First-principles data

With hybrid DFT (HSE06), we obtain for Cs3LiF4 [C2/m] a theoretical lowest direct bandgap of 7.82 eV and a theoretical band gap in the presence of spin-orbit coupling of 7.76 eV.
With DFT (r2SCAN), we obtain for Zr2Cr3Mn [C2/m] a plasma frequency ωp of 2.81 eV, an rms electron group velocity at EF of 2.72 ×10⁵ m/s, an electrical resistivity times electron MFP of 18.0 ×10⁻¹⁶ Ω m², a min. plasma freq. of 2.49 eV, a largest intraband plasma frequency of 2.98 eV and a resistivity × MFP along the best axis of 16.4 ×10⁻¹⁶ Ω m².
With DFT (r2SCAN), we obtain for Ba2AgZn [P4/mmm] a Re(ε) at 633 nm of -1.2 and an absorptive part ε2 of the complex permittivity for 633 nm light of 5.3.
With DFT (r2SCAN), we obtain for Hf3CoGa3Ge2 [P-62m] a Co-projected spin moment magnitude from a calculation with spin-orbit coupling of 1.01 μB and a net spin magnetic moment including spin–orbit interaction of 1.37 μB per formula unit.
Calculations on Ag3Po2Cl2 [C2/m] with r²SCAN+rVV10 yield a maximum ρλ over the transport axes of 53.2 ×10⁻¹⁶ Ω m².
Calculations on Co2Ni3Ir [Cmmm] with DFT (r2SCAN) yield a CIELAB lightness L* of 85, an a* value of 1, a color parameter b* of 0.00 and a metric chroma C*ab of 1.
Calculations on RuO2 (ruthenium(IV) oxide) [P21/c] with hybrid DFT (HSE06) yield a theoretical Eg of 0.9 eV. Experimentally, RuO2 (phase not stated) has a band gap of 0 eV (metallic, no gap).
With DFT (r2SCAN), we obtain for BaRh2In [P63/mmc] a principal component of the electric field gradient at the indium site of 26.7 ×10²¹ V/m², an asymmetry parameter of the electric field gradient at In of 0.00, an In NQCC (absolute value) of 499 MHz and a highest nuclear quadrupole resonance frequency of indium of 83.1 MHz.
Calculations on BaPbI4 [C2/m] with r²SCAN+rVV10 yield a mean energy of the filled iodine 5p states measured from the valence band edge of -1.17 eV.
Calculations on CaMnNb2N4 [Cmcm] with DFT (r2SCAN) yield a principal component of the electric field gradient at the calcium site of 3.31 ×10²¹ V/m², an asymmetry parameter of the electric field gradient at Ca of 0.34, a Ca NQCC (absolute value) of 3.27 MHz, a highest nuclear quadrupole resonance frequency of calcium of 0.692 MHz, a principal component of the electric field gradient at the manganese site of -2.44 ×10²¹ V/m² and an asymmetry parameter of the electric field gradient at Mn of 0.22.
With r²SCAN shifted to the HSE06 gap, we obtain for Li2MnRhO6 [C2] a theoretical absorption onset relative to the band gap of 0.23 eV, a direct optical absorption onset E_onset at 10 μm⁻¹ of 1.69 eV, an optical absorption coefficient for vertical transitions at a wavelength of 589 nm of 52 per μm and a limiting efficiency of a 0.5-micrometre-thick solar cell based on the direct absorption spectrum of 24.9 %.
With DFT (r2SCAN), we obtain for Sr4CaB3N6 [Im-3m] a CIELAB lightness L* of 35, an a* value of -7, a color parameter b* of -6 and a metric chroma C*ab of 10.
With r²SCAN+rVV10, we obtain for C6H14N8NiO2 [P21/c] an n-type DOS effective mass of 2.2 mₑ, a Nc at room temperature of 8.1e+19 per cm³, an energy difference between the first and second conduction bands of 0.01 eV, a valence-band hole effective mass of 9.9 mₑ, a valence-band density-of-states effective mass of 14 mₑ and a VB effective density of states at room temperature of 1.3e+21 per cm³.
Calculations on Y2IrAg [Fm-3m] with DFT (r2SCAN) yield an Y 4d PDOS at EF (states/eV/Y atom) of 0.58, an Ir 5d PDOS at EF (states/eV/Ir atom) of 0.40 and an Ag 4d PDOS at EF (states/eV/Ag atom) of 0.065.
Calculations on zircon erbium orthovanadate with DFT (r2SCAN) yield an effective hole mass parallel to the ab plane of 3.5 mₑ and a hole effective mass along c of 6.8 mₑ.
Calculations on V2O5 (vanadium(V) oxide) [P1] with hybrid DFT (HSE06) yield a theoretical Eg of 3.8 eV. Measurements on V2O5 (orthorhombic, Pmmn) find a band gap of 2.24 eV (semiconducting state, below transition temperature).
Calculations on C32H28Br2N8O2 [P-1] with r²SCAN + spin-orbit coupling yield a valence-band spin splitting of 0.00 meV, a VB spin-splitting coefficient α of 0.00 eV Å, a spin splitting ΔCB of 0.00 meV and a k-linear conduction-band spin-splitting coefficient of 0.00 eV Å.
Calculations on SrInTaO5 [C2/c] with DFT (r2SCAN) yield a theoretical Eg of 3.3 eV.
With r²SCAN+rVV10, we obtain for Ba6TeSe4 [Cmcm] a Ba 5p orbital occupancy per atom of 6.0, a Ba 5p-band center vs. EF (occupied states) of -14.73 eV, a Te 5s orbital occupancy per atom of 1.9, a Te 5s-band center vs. EF (occupied states) of -11.90 eV, a Te 5p orbital occupancy per atom of 5.4 and a Te 5p-band center vs. EF (occupied states) of -3.60 eV.
Calculations on MgIr4Sn6 [I-42m] with DFT (r2SCAN) yield a bulk modulus B0 of 134 GPa.
Calculations on Ta3RhAl2C [Fd-3m] with DFT (r2SCAN) yield a theoretical Eg of 0.0 eV.
With r²SCAN shifted to the HSE06 gap, we obtain for CeYO2S [P3m1] a n(E ⊥ c) at 589 nm of 2.24 and a refractive index along the c axis at 589 nm of 2.18.
Calculations on Fe4NiGe2 [R-3m] with DFT (r2SCAN) yield an avg. Bader vol. (Fe) of 11.1 Å³, an avg. Bader vol. (Ni) of 11.8 Å³ and an avg. Bader vol. (Ge) of 14.5 Å³.
With r²SCAN+rVV10, we obtain for C8H8Cu3I3N6S [P-1] an in-plane electron effective mass of 3.5 mₑ, an n-type DOS effective mass of 5.4 mₑ, a Nc at room temperature of 3.2e+20 per cm³, an energy difference between the first and second conduction bands of 0.00 eV, a valence-band hole effective mass of 7.7 mₑ and a hole mass mh along the layers of 5.2 mₑ.